{"compound": "In2Ga2BAs5", "space_group": "R3m", "system": "(11-20) surface, 6.0 Å film", "method": "PET-MAD-S 1.6 (machine-learned potential)", "specific surface energy [J m-2]": 0.44}
{"compound": "ordered Mg0.5Zn0.5Sc", "space_group": "P4mm", "system": "(110) surface, 11.1 Å thick film", "method": "r2SCAN", "specific surface energy [J m-2]": 1.11}
{"compound": "MnNi5", "space_group": "P-62m", "system": "(10-10) surface, 3.7 Å thick film", "method": "HSE06", "density of states within about 0.2 eV of the Fermi energy [states/eV per atom]": 0.234, "spin polarization near EF [%]": 8.38, "largest local magnetic moment (spin contribution) [Bohr magnetons]": 3.995}
{"compound": "Bi3InTe6", "space_group": "Cm", "method": "B3PW91", "calculated widest band gap in the vicinity of the Fermi level [eV]": 0.863, "calculated HOMO-LUMO gap [eV]": 0.863}